## wurtzite ZnO with Mg on 25% of the cation sites, stress-free, one quasi-random Zn36Mg12O48 cell
PBEsol results
remark: not checked against measurements
piezoelectrically stiffened longitudinal sound velocity along the c axis: 6.61 km/s

## nitrogen incorporated in place of oxygen in an amorphous oxide of In, Ga and Zn in the atomic ratio 3:1:1, site: O, original bonds: O–Ga 1.85 Å, O–Ga 1.95 Å, O–In 2.16 Å
DD-PBE0 results
remark: a learned potential made the glass; not checked against measurements, and a related check on crystals missed; one site in one model
Ec − ε(−/+): 0.20 eV
ε(−/+) − Ev: 2.59 eV

## tetragonal (P42/nmc) Hf0.5Zr0.5O2 with Y on 6.25% of the cation sites and F on 3.12% of the anion sites, stress-free, one quasi-random Hf15Zr15Y2O62F2 cell
r2SCAN+rVV10 results
remark: not checked against measurements
K_VRH: 190 GPa
polycrystalline shear modulus in the Hill approximation: 63 GPa

## free-standing HfO2 slab (parent phase: polar orthorhombic Pca21, orientation: (001), cation layers: 2), polarization along c, 1 OH⁻ adsorbed on the positive surface and 1 H⁺ on the negative surface per 26 Å² cell
r2SCAN+rVV10 results
remark: not checked against measurements
average bond length d_avg of O coordinated to 2 metal atoms at the surface with positive polarization charge: 1.98 Å
average Bader charge on O atoms bonded to 2 cations at the positively polarized surface: -1.27 e
average bond length d_avg of O coordinated to 4 metal atoms at the surface with positive polarization charge: 2.16 Å
average Bader charge on O atoms bonded to 4 cations at the positively polarized surface: -1.34 e
average M–(μ_2-OH) bond length at the P+ surface: 2.25 Å
average Bader charge of OH coordinated to 2 cations on the positively polarized surface: -0.70 e

## Si, (Sn_Si + H_i) complex, charge 0, spin 1/2, about C3v symmetry, nucleus: Si with 4 Si at 2.34 to 2.36 Å and 1 H at 2.69 Å, 3.84 Å from the atom with the most spin, mean of 3 alike
DD-PBE0 on HSE06 geometries results
remark: this charge is never the stable one; sensitive to the k-mesh
spin-up minus spin-down electron count in the atom's Voronoi cell: 0.033 electrons

## amorphous InGaZnO4 cooled from the melt at 270 K/ps, O atom (bonded to 4 Zn; 3.70 Å from the defect) at an O vacancy holding two H (charge +2; as one H on metal and a hydroxyl; the missing O was bonded to 1 In, 1 Ga and 2 Zn; nearest metals Ga at 1.8 Å, Zn at 2.1 Å, In at 2.3 Å, Zn at 2.5 Å and Zn at 3.3 Å)
r2SCAN results
remark: not checked against measurements; a learned potential made the glass; without the cell's charged background, about 0.2 eV higher per unit of positive charge; with the core hole its sign may differ
initial-state oxygen 1s core-electron binding energy minus its mean value in the film without defects: -0.07 eV
change in the atom's initial-state O 1s binding energy on introducing the defect: 0.20 eV

## TiO2 (amorphous), reaction Ti-O + H2 → Ti-H + H-O of one molecule with one Ti-O bond, mean from a sample of 3 typical bonds
PBE0-D3(BJ) on r2SCAN+rVV10 geometries results
remark: the same calculation in r2SCAN+rVV10 missed its lab check on reaction energies; a learned potential made the glass; the search is unsure in glasses with a metal; reducing the cations instead may be far more favourable; at some sites the attacked bond doesn't fully break; at some sites it includes a lasting rearrangement of the glass
ΔrE relative to the infinitely separated molecule and glass, negative if exoergic: 1.41 eV

## HfSi in Pnma, #62, antisite–interstitial pair (Hf_Si + Si_i), lowest-energy configuration found
r2SCAN + dilute-defect thermodynamics with r2SCAN vibrations results
remark: not checked against measurements
log10 of the equilibrium defect site fraction (per lattice site) at 400 °C, on-stoichiometry: -56.1
log₁₀ of the thermal-equilibrium defect concentration per lattice site at 400 °C for an 0.2 at.% Hf excess: -42.1
log₁₀ of the thermal-equilibrium defect concentration per lattice site at 400 °C for an 0.2 at.% Si excess: -66.7

## wurtzite GaN, (0001) film at +2% biaxial strain
r2SCAN results
remark: the same calculation in r2SCAN+rVV10 missed its lab check
high-frequency dielectric constant perpendicular to the c axis: 5.56
high-frequency dielectric constant parallel to the c axis: 5.57

## Si0.5Ge0.5(100)-(2×1), with one H on each dimer atom, band of the Mo-Si stretch of Si bonded to two Ge, Mo and Si (mixed with the motion of the slab's own bonds; one mode per cell) at the reacting site after the step Si-H* + MoO2Cl2 → Si-MoO2Cl* + HCl, 1.2 nm² cell
r2SCAN+rVV10 results
remark: one random arrangement of the alloy; the product may have lower forms
mean bond length ⟨r⟩ of the stretching bonds: 2.538 Å
longitudinal Cartesian force constant between the bonded atoms: 7.6 eV/Å²

## S-substitutional W in freestanding ML 2H-WS2
r2SCAN+rVV10 results
remark: such values missed their lab check
ε(0/+) − Ev: 0.68 eV
Ec − ε(0/+): 1.29 eV
(+1/0) charge transition level relative to the vacuum level: -5.27 eV
ε(−/0) − Ev: 1.76 eV
Ec − ε(−/0): 0.21 eV
(0/-1) charge transition level relative to the vacuum level: -4.19 eV

## diffusion of C along the fcc Rh Σ5 (210)[001] symmetric tilt GB
r2SCAN results
remark: this method missed its lab check
energy difference between substitutional C and the most stable state of C there: 1.29 eV
interstitial carbon energy relative to the most stable carbon state there: 0.00 eV

## magnesium- and fluorine-doped TiO2 anatase (1 Mg in place of titanium and 2 F in place of oxygen in 16 formula units), most stable arrangement identified, C2 cell fully relaxed at 0 GPa
DD-PBE0 on r2SCAN+rVV10 geometries results
remark: not checked against measurements
theoretical energy band gap: 3.60 eV

## a shorted capacitor of polar (Pca21) Hf0.5Zr0.5O2 (001) between Rh(001) electrodes, 8 cation planes thick, ordered alloy, fcc Rh strained to fit the film, abrupt single-domain model, polarization counted from cubic fluorite
PBEsol with a finer k-mesh on r2SCAN+rVV10 geometries results
remark: the same calculation in r2SCAN+rVV10 missed its lab check; the electrode is strained by up to 6.2%; an electrode reconstructed; includes any change in the interface's bonding
ferroelectric modulation of the electron barrier height (polarisation away from minus towards the electrode): -0.37 eV

## electron-impact fragmentation of NbF2Cl2 gas into the cation NbF2Cl⁺ and the atomic anion Cl⁻
PBE0-D3(BJ)//ωB97X-D3(BJ) results
remark: not checked against measurements
thermodynamic threshold energy at 0 K: 8.91 eV

## GaP in F-43m, #216, (111) ISF, 3% tensile strain normal to the plane, including the work done against the constant normal stress
PBEsol on r2SCAN geometries results
−eΔφ across the fault, going toward the cation face (φ = electrostatic potential): -0.007 eV

## aqueous conversion of [ZnF(OH)(H2O)3] (trigonal bipyramidal, singlet) to [ZnF(OH)(H2O)2] (tetrahedral, singlet), atom balance closed with H2O(liq)
PBE0-D3(BJ)/SMD//B3LYP-D4 with no outer waters results
remark: not checked against measurements
ΔG⦵ at 25 °C: -8.1 kJ/mol

## gas-phase reaction SiH3F → SiH2F + H
ωB97M-V//PBE0-D3(BJ) results
remark: not checked against measurements
298 K enthalpy of reaction: 395.2 kJ/mol

## the reaction Al(Me-amd)(C2H5)* → Al(Me-amd)* + C2H5* on Al-terminated θ-CuAl2(001), Me-amd: N,N'-dimethylacetamidinate
r2SCAN+rVV10//rev-vdW-DF2 results
remark: the same calculation in rev-vdW-DF2 missed its lab check
reaction barrier measured from the adsorbed reactant: 0.57 eV

## gaseous CuH(hfac), name: (hexafluoroacetylacetonato)hydridocopper
ωB97M-V without VV10//ωB97X-D3(BJ) results
remark: not checked against measurements
average static electronic dipole polarizability: 15.3 Å^3

## bare W(110), reaction MoCl5 → MoCl4* + Cl* at a full inhibitor layer of aniline (bound by aniline → C6H6N* + ½ H2; 2.0 per nm²), less one molecule per cell,, 1.48 nm² cell, gas at 10 Pa
transition-state theory on optB88-vdW//r2SCAN+rVV10 results
remark: not checked against measurements; the product can fall back, so it assumes a further step that takes 1 s; with estimated vibrations
log10 of the site-normalized net reaction rate in s⁻¹ at 250 °C, with competing channels neglected: 1.2
log10 of the site-normalized net reaction rate in s⁻¹ at 400 °C, with competing channels neglected: 1.1
log10 of the site-normalized net reaction rate in s⁻¹ at 550 °C, with competing channels neglected: 1.1

## 4H-SiC, B_C, most stable geometry for each charge state
DD-r2SCAN results
remark: not checked against measurements
ε(−/0) − Ev: 0.83 eV
rate of change with pressure of ET − EV for the (0/-1) level: 3 meV/GPa
d[EC − ε(0/-1)]/dP: 0 meV/GPa
experimental value: SiC (4H, P63mc): defect level above the valence band = 0.35 eV (for B, acceptor, shallow level)

## the reaction CH3C(CH)(O)C(CH)CH2* → CH3C(O)C(CH)CH2* + CH* on Ru(10-11)
rev-vdW-DF2 results
remark: not checked against measurements
ΔE_rxn (species adsorbed separately): -1.53 eV

## α-Al2O3, In_Al, charge -1, spin 1/2, about C3 symmetry, nucleus: Al with 6 O at 1.85 to 1.99 Å, 4.84 Å from the atom with the most spin, mean of 3 alike
HSE06 results
remark: this charge is never the stable one; the isotropic part lacks core polarization
²⁷Al principal hyperfine constant Aii (smallest in magnitude): 11.2 MHz
intermediate-magnitude principal component of A(²⁷Al): 11.3 MHz
largest-magnitude principal value of the ²⁷Al hyperfine tensor: 12.3 MHz

## gas-phase reaction iPr-dad → CH3CH(CH3)NCHCHNCHCH3 + CH3, iPr-dad: 1,4-diisopropyl-1,4-diazabutadiene
CCSD(T)//PBE0-D3(BJ) results
298 K enthalpy of reaction: 298.3 kJ/mol

## adsorbate-free TiN(100) paired with non-crystalline HfO2 bearing 6.7 OH per square nanometre, initial uptake of MoO2Cl2 after the inhibitor 3-hexyne (100 Pa; a layer with a one-molecule gap in each cell wherever it stays), 10 Pa precursor partial pressure
transition-state theory on r2SCAN+rVV10 (no better than guessing on published processes) results
remark: this method missed its lab check on sticking probabilities; first steps on ideal surfaces, not a film's selectivity; one patch of a glass that a learned potential made; this approach missed its lab check on selectivity; uptake on TiN(100) is rough
log₁₀ of the uptake selectivity ratio, TiN(100) over HfO2, at 250 °C: 0.0
log₁₀ of the uptake selectivity ratio, TiN(100) over HfO2, at 400 °C: 0.0
log₁₀ of the uptake selectivity ratio, TiN(100) over HfO2, at 550 °C: 0.0

## MoO2Cl2* + SiI3* -> MoO2Cl* + SiClI3* on Si-terminated tetragonal MoSi2 (112)
optB88-vdW//rev-vdW-DF2 results
remark: this method puts whole depositions too far uphill; the surface itself rearranges; an adsorbate has partly split
ΔE_rxn (species adsorbed separately): -0.61 eV

## second intermediate in the aqueous cleavage of the Si-N bond of Si(NH2)2(OH)-NHSiH3 (a cluster model of silicon nitride) by F⁻, 3 further explicit waters, etchant at 1 mol/L, associative path; at this point: adduct
ωB97M-V/SMD//B3LYP-D4 results
Si-N WBO (bond to leaving group): 0.31
partial charge on the central Si from IAO population analysis: 1.81 e
intrinsic atomic orbital (IAO) charge of the departing nitrogen: -0.95 e
new-bond Si–F Wiberg index: 0.50

## gas-phase dissociative ionization e⁻ + SiCl2(NMe2) → SiCl2⁺ + NMe2 + 2 e⁻
B2GP-PLYP-D3(BJ)//ωB97X-D3(BJ) results
remark: not checked against measurements
thermodynamic threshold energy at 0 K: 11.84 eV

## noncentrosymmetric orthorhombic Pca2₁ polymorph of Hf0.5Zr0.5O2, lattice-matched to the polar phase's (001) plane under +2% biaxial strain, own minimum-energy orientation, cation disorder from a single Hf16Zr16O64 SQS
HSE06 on r2SCAN+rVV10 geometries results
remark: not checked against measurements
energy relative to the polar o-phase (Pca2_1) film: -11.6 meV per formula unit

## ZrF4 (β polymorph), (100) surface, ligand transfer F* + BCl3 → Cl* + BFCl2, which hands Cl to a top Zr atom (originally bonded to 6 F; already with 2 Cl in place of as many F), 1.54 nm² supercell
rev-vdW-DF2//r2SCAN+rVV10 results
remark: not checked against measurements; other bonds change too
energy of reaction between the separated reactants and the separated products: -0.31 eV

## non-crystalline Si3N4 with 4.3 surface NH2 and 4.3 surface NH per square nanometer, MoOF4 adsorbed on a full inhibitor layer of acetic acid (bound by AcOH + NH2* → C2H3O2* + NH3; 4.3 per nm²), surface cell area 1.16 nm²
rev-vdW-DF2//r2SCAN+rVV10 results
remark: not checked against measurements; one patch of a glass that a learned potential made; the slab has a lower form
adsorption energy of the intact molecule, negative when bound: -1.07 eV